First-principles data

HSEsol gives a neutral Ge interstitial in CaCoNiGe2 (I-4m2) (25-atom cell) a N(E) within ~0.4 eV of E_F of 0.280 states/eV per atom, a DOS spin polarization near E_F of 13.33 %, a net magnetic moment of the simulation cell (spin only) of 7.126 Bohr magnetons and a highest spin magnetic moment among all atomic sites of 1.627 Bohr magnetons. HSE12s gives a Zn_Al^{×} center in intermetallic Zn3Al (I4/mmm) (32 atoms/cell) a N(E) within ~0.4 eV of E_F of 0.260 states/eV per atom. PBEsol predicts that the (10-10) surface plane of intermetallic HgBi2 (P-3m1) (t_film = 7.8 Å) (remark: doubtful) has a N(E) within ~0.2 eV of E_F of 0.392 states/eV per atom. SOGGA gives In1 Pd2 Rh1 Sn2 Y3 (Amm2) a theoretical VBM–CBM gap of 0.0 eV.